{"formula": "CrRu11AlGe11(2-1-11) surface", "sg": "P3, No. 143", "xc": "r²SCAN", "surface energy [J/m2]": 1.9}
{"formula": "Ag2Mg7SnTe10(001) surface", "sg": "P2, No. 3", "xc": "r2SCAN+rVV10", "surface energy [J/m2]": 0.5}
{"formula": "Pt8Sn(2-1-12) surface", "sg": "P-31m, No. 162", "xc": "r²SCAN", "surface energy [J/m2]": 1.6}
{"formula": "ThRu2Ga2(101) surface", "sg": "Fddd, No. 70", "xc": "r²SCAN", "surface energy [J/m2]": 1.3}
{"formula": "Fe2Co", "sg": "I4/mmm", "case": "(103) surface", "xc": "r²SCAN", "surface energy [J/m2]": 2.7}
{"formula": "Al7As5S3(100) surface", "sg": "Pmc21, No. 26", "xc": "r2SCAN+rVV10", "surface energy [J/m2]": 0.7}
{"formula": "Lu5Si3C(11-21) surface", "sg": "P63/mcm, No. 193", "xc": "r²SCAN", "surface energy [J/m2]": 1.4}
{"formula": "Sr3Ca3RhPd2(0001) surface", "sg": "P-62m, No. 189", "xc": "r2SCAN+rVV10", "surface energy [J/m2]": 0.7}
{"formula": "ErRh3Ge2", "sg": "Imma", "case": "(121) surface", "xc": "r²SCAN", "surface energy [J/m2]": 1.6}
{"formula": "Sr4Ir2O9(10-11) surface", "sg": "P321, No. 150", "xc": "r²SCAN", "surface energy [J/m2]": 0.8}
{"formula": "Pd6Hg2Sb", "sg": "Cmmm", "case": "(151) surface", "xc": "r²SCAN", "surface energy [J/m2]": 1.1}
{"formula": "Ga2Ti2O7(120) surface", "sg": "P21/c, No. 14", "xc": "r²SCAN", "surface energy [J/m2]": 0.9}
{"formula": "CsY3Te4(01-15) surface", "sg": "R-3m, No. 166", "xc": "r2SCAN+rVV10", "surface energy [J/m2]": 0.6}
{"formula": "Zr2IrAu2Zn(100) surface", "sg": "Amm2, No. 38", "xc": "DFT-LDA", "surface energy [J/m2]": 1.5}
{"formula": "TiWB3(170) surface", "sg": "Cmcm, No. 63", "xc": "r²SCAN", "surface energy [J/m2]": 2.8}
{"formula": "MoZn4In8Sn3Sb15Te(111) surface", "sg": "Pm, No. 6", "xc": "r2SCAN+rVV10", "surface energy [J/m2]": 0.7}
{"formula": "K2MgH4", "sg": "Pnma", "case": "(010) surface", "xc": "r²SCAN", "surface energy [J/m2]": 0.2}
{"formula": "RbThS2(0001) surface", "sg": "R-3m, No. 166", "xc": "r²SCAN", "surface energy [J/m2]": 0.4}
{"formula": "GaBAs2(120) surface", "sg": "Pna21, No. 33", "xc": "r²SCAN", "surface energy [J/m2]": 0.8}
{"formula": "B4C(010) surface", "sg": "Cm, No. 8", "xc": "r²SCAN", "surface energy [J/m2]": 3.8}
{"formula": "Bi25VO40", "sg": "C2", "case": "(111) surface", "xc": "r²SCAN", "remark": "perhaps lowered by a distortion", "surface energy [J/m2]": 0.6}
{"formula": "FeTaSb7(BF4)7F36(100) surface", "sg": "Pm, No. 6", "xc": "r2SCAN+rVV10", "surface energy [J/m2]": 0.1}
{"formula": "YHf2WRe5(201) surface", "sg": "C2221, No. 20", "xc": "r²SCAN", "surface energy [J/m2]": 2.9}
{"formula": "MnP-type PtGe(011) surface", "sg": "Pnma, No. 62", "xc": "r²SCAN", "surface energy [J/m2]": 1.0}
{"formula": "FeAu(001) surface", "sg": "P4/nmm, No. 129", "xc": "r²SCAN", "surface energy [J/m2]": 1.2}
{"formula": "NbMnCo(013) surface", "sg": "Imma, No. 74", "xc": "r²SCAN", "surface energy [J/m2]": 2.5}
{"formula": "CuNiSc4S8", "sg": "F-43m", "case": "(311) surface", "xc": "r²SCAN", "surface energy [J/m2]": 0.7}
{"formula": "Co3Si(111) surface", "sg": "Fm-3m, No. 225", "xc": "r²SCAN", "surface energy [J/m2]": 2.5}
{"formula": "Tl3ZnCl5(101) surface", "sg": "I4/mcm, No. 140", "case": "alternative termination", "xc": "r2SCAN+rVV10", "surface energy [J/m2]": 0.3}
{"formula": "BaAlSi(10-11) surface", "sg": "P-6m2, No. 187", "xc": "r²SCAN", "surface energy [J/m2]": 0.7}
{"formula": "Ba4ThHf3O12(110) surface", "sg": "P4/mnc, No. 128", "xc": "r²SCAN", "surface energy [J/m2]": 1.1}
{"formula": "Cd4ZnO5(11-23) surface", "sg": "R3m, No. 160", "xc": "r²SCAN", "surface energy [J/m2]": 1.0}